Computed values

At the rVV10 level, SrKTlO₂ in C2/m shows a bulk modulus of 37 GPa.
At the r2SCAN+D3(BJ)-ATM level, RbIF₆ in R3̄ shows a formation energy of -2.1 eV/atom.
According to r2SCAN, BaSrGa in F4̄3m has an electron-phonon coupling constant λ of 0.354 and an electrons' mean free path at 300 K of 4.171 nm.
At the r2SCAN level, Rh6Cu3SnSi2 in Immm shows a density of states within about 0.4 eV of the Fermi level of 0.440 states/eV per atom, a highest zone-centre vibration of the computed cell of 287.5 cm⁻¹ and an energy of mixing from Rh2CuSi and Rh2CuSn in the Fm-3m structure of 10.88 meV/atom.